Cr4CN3 (Cmmm) by DFT (PBEsol) (remark: not the ground state) => theoretical band gap 0.00 eV
Bi2SeTe2, freestanding sheet, bilayer, parallel stacking, Te over Bi by HSE06 hybrid DFT => theoretical band gap 0.96 eV
LaYBr6 (P-6, no. 174) by DFT (PBEsol) => theoretical band gap 3.13 eV
HfZrV4 (F-43m, no. 216), (1,1) superlattice by DFT (PBEsol) => theoretical band gap 0.00 eV